Calculated properties

Task: estimate the HSE result for AgAlSeTe (No. 9).
Answer: volume 27.7 Å³ per atom